* CuCoP2O7 (P1): r2SCAN+U computed direct band gap 1.34 eV
* Ba2LaRuO6 (C2/m): HSE06 hybrid DFT high-frequency dielectric constant ε∞ 5.00, n 2.24, birefringence δ 0.012, normal-incidence reflectivity from ε∞ 0.146, electronic part of the polarisability (αel) 21.4 Å³ per formula unit
* BaSrHfSnO6 (F-43m), CB electrons: HSE06 with spin–orbit coupling (PF/τ)_max (300 K) 2.5 ×10¹⁰ W/(m K² s), (PF/τ)_max (600 K) 10 ×10¹⁰ W/(m K² s), (PF/τ)_max (900 K) 25 ×10¹⁰ W/(m K² s)
* In2SnSe (I-42d): r2SCAN+rVV10 (remark: without LO-TO splitting) maximum zone-center phonon frequency (no LO-TO splitting) 198 1/cm